amorphous InGaZnO4 (cooled at 3 K/ps), O atom (bonded to 2 Ga and 1 Zn; to 3 Ga and 1 Zn without the defect; 3.03 Å from the defect) at an O vacancy holding one H (charge +1; as H on metal; the missing O was bonded to 2 In and 1 Ga; nearest metals Ga at 1.9 Å, In at 2.0 Å, In at 2.4 Å, Ga at 3.3 Å and Zn at 3.4 Å) by LAK on r2SCAN geometries (remark: such values missed their lab check; a learned potential made the glass) => ¹⁷O NMR quadrupolar coupling parameter C_Q 3.17 MHz
amorphous In-Zn oxide (In:Zn = 1:3), O atom (bonded to 1 In and 3 Zn; 3.03 Å from the defect) at an O vacancy holding two H (charge 0; as two H on metals; the missing O was bonded to 1 In and 3 Zn; nearest metals Zn at 1.9 Å, Zn at 2.1 Å, Zn at 2.2 Å, In at 2.3 Å and Zn at 3.0 Å) by HSE06 on r2SCAN geometries (remark: such values missed their lab check; a learned potential made the glass) => ¹⁷O NMR quadrupolar coupling parameter C_Q -1.65 MHz
amorphous 1:1:2 indium-gallium-zinc oxide, O atom (bonded to 1 In and 2 Zn at 1.91 to 2.09 Å), quenched structure 3, no defects by DFT-r2SCAN (remark: such values missed their lab check; a learned potential made the glass) => ¹⁷O NMR quadrupolar coupling parameter C_Q 4.51 MHz, EFG asymmetry parameter η 0.15
amorphous 3:1:2 indium-gallium-zinc oxide, O atom (bonded to 1 In and 2 Zn; 3.43 Å from the defect) at an O vacancy (charge 0; the missing O was bonded to 1 In, 1 Ga and 2 Zn; nearest metals Ga at 1.7 Å, In at 1.9 Å, Zn at 2.4 Å, Zn at 2.9 Å and Zn at 2.9 Å) by LAK on r2SCAN geometries (remark: such values missed their lab check; a learned potential made the glass; includes a lasting rearrangement of the glass) => ¹⁷O NMR quadrupolar coupling parameter C_Q 4.51 MHz